DFT results

With r2SCAN+rVV10, we obtain for P63/mmc Ta4AlC3(0001) on R-3m Sb2Te3(0001) (remark: this method failed a lab check: work of separation) a work of separation per unit area of 1.70 J/m^2.
Calculations on Sr₂Nb₂O₇(010) with a ZnSe(110) overlayer with r2SCAN+rVV10 yield a work of separation per unit area of 0.780 J/m^2, a minimum interfacial distance of 2.08 Å and a dipole-induced potential shift at the interface of 1.42 eV.
With r2SCAN+rVV10, we obtain for B₆As(101̄1) with a BaF₂(110) overlayer a work of separation per unit area of 0.217 J/m^2, a minimum interfacial distance of 3.24 Å and a dipole-induced potential shift at the interface of -0.460 eV.
With r2SCAN+rVV10, we obtain for Be(0001) with a Sc₂C(0001) overlayer, fit 2 a work of separation per unit area of 3.53 J/m^2, a minimum interfacial distance of 2.60 Å and a Φ(Sc₂C) − Φ(Be) of -1.11 eV.
With r2SCAN+rVV10, we obtain for Pd₂Ge(101̄0) with a Mo(110) overlayer a work of separation per unit area of 3.96 J/m^2, a minimum interfacial distance of 2.59 Å and a Φ(Mo) − Φ(Pd₂Ge) of 0.0113 eV.
With r2SCAN+rVV10, we obtain for P21/m Pt6Si5(001) on Fm-3m Ar(111) (remark: this method failed a lab check: work of separation) a work of separation per unit area of 0.180 J/m^2.
Calculations on RbLuSe₂(112̄0) with a NaF(100) overlayer, fit 2 with r2SCAN+rVV10 yield a work of separation per unit area of 0.419 J/m^2, a minimum interfacial distance of 2.16 Å and a dipole-induced potential shift at the interface of -1.79 eV.
Calculations on CaMgC₂O₆(101̄4) with a CaAg(010) overlayer with r2SCAN+rVV10 (remark: this method failed a lab check: work of separation) yield a work of separation per unit area of 0.883 J/m^2.
With r2SCAN+rVV10, we obtain for Gd₃GaO₆(110) with a KF(100) overlayer a work of separation per unit area of 0.782 J/m^2, a minimum interfacial distance of 2.31 Å and a dipole-induced potential shift at the interface of -1.10 eV.
With r2SCAN+rVV10, we obtain for hexagonal GaN(112̄0) with a ZnGeN₂(010) overlayer, fit 2 a work of separation per unit area of 4.11 J/m^2, a minimum interfacial distance of 1.89 Å and a dipole-induced potential shift at the interface of 0.199 eV.
With r2SCAN+rVV10, we obtain for Cu(111) on an Al₂O₃(011̄2) (corundum type) substrate (remark: this method failed a lab check: a work of adhesion's change between two substrates) an interface separation energy of 1.15 J/m^2, an adhesion energy Wad (capped at twice the metal's surface energy) of 1.15 J/m^2 and a Young's contact angle of 112 deg. When Cu on Al2O3 (a-Al2O3) is measured, the work of adhesion is 0.49 J/m² (liquid metal).
Calculations on YCuS₂(001) with an YOF(0001) overlayer with r2SCAN+rVV10 yield a work of separation per unit area of 0.376 J/m^2, a minimum interfacial distance of 2.04 Å and a dipole-induced potential shift at the interface of -0.124 eV.